DFT results

- Co at the Σ9 (221)[1-10] symmetric tilt boundary in face-centred cubic Ir, substituting for Ir, 2.25 solute atoms per nm²: LDA + Landauer transport (remark: the same calculation in r2SCAN missed its lab check on pure metals' clean boundaries; the functionals differ widely on the added resistance; what a magnetic solute adds depends strongly on the functional; may not be converged) AR_↑ 1.40 fΩ m², AR_↓ 1.25 fΩ m²
- Mn at the Σ7 (0001) twist grain boundary in hcp Ru, substituting for Ru, 0.75 solute atoms per nm²: r²SCAN + Landauer transport (remark: this method missed its lab check on pure metals' clean boundaries; what a magnetic solute adds depends strongly on the functional; may not be converged) AR_↑ 1.30 fΩ m², AR_↓ 1.33 fΩ m²